Calculated properties

Formula, Symmetry, System, Functional, Remark, Result
IrCoGe2, Fm-3m, "(110) surface, 8.5 Å film", SCAN+rVV10, -, mean density of states in a window of roughly ±0.2 eV centred on EF 0.476 states/eV per atom; max. atomic spin moment ms 1.600 Bohr magnetons
Hf2Zn2Ga, #127, -, OFR2, doubtful: it includes the strain energy of another functional's geometry, formation energy per atom -0.31 eV atom⁻¹
Cu3TaS3Te, R3m, "neutral S vacancy, 32-atom cell", HSEsol, -, calculated maximum gap around the Fermi energy 1.944 eV; calculated energy of the lowest unoccupied state relative to the highest occupied state 1.944 eV
RhNi2Te6, #162, -, PET-OMat-S (machine-learned potential), -, G_Hill 18.61 GPa; polycrystalline Young's modulus (Hill) 49.44 GPa; c11 105.8 GPa; c12 45.57 GPa; c13 30.00 GPa; c33 49.25 GPa
Lu2Ti2O7, C2/m, -, HSE06, -, length of lattice vector a 6.600 Å; b-axis lattice constant 9.263 Å; c 5.219 Å
La5NS4, #166, -, r2SCAN, -, formation energy per atom -2.26 eV atom⁻¹
PdZrSb2, #129, -, PBEsol, -, lowest zone-center optical phonon frequency (negative if imaginary) 63.63 cm⁻¹
Mg4Rh2Ag3, #164, -, LDA, doubtful: it includes the strain energy of another functional's geometry, formation energy per atom -0.31 eV atom⁻¹
V3Cr3Ge2, #155, -, r2SCAN, without LO-TO splitting, ω_max(Γ) 321 cm⁻¹
MnFe2Co, #187, -, vdW-DF-C09, -, mean density of states in a window of roughly ±0.2 eV centred on EF 1.415 states/eV per atom; avg. Fermi velocity vF 2.661 10⁵ m/s; max. atomic spin moment ms 0.001 Bohr magnetons
GaB4P4Sb, #82, "neutral vacant Sb site, 40-atom cell", HSE06, "doubtful: the moment doesn't fit the electron count, so bands are partly filled on this k-mesh", calculated maximum gap around the Fermi energy 0.531 eV; calculated energy of the lowest unoccupied state relative to the highest occupied state 0.000 eV; net magnetic moment of the simulation cell (spin only) 0.750 Bohr magnetons; max. atomic spin moment ms 0.064 Bohr magnetons
NiWO4, #13, "P at the Ni position, 1 in 4", PBEsol, not the ground state, net magnetic moment of the simulation cell (spin only) 5 Bohr magnetons; max. atomic spin moment ms 1.425 Bohr magnetons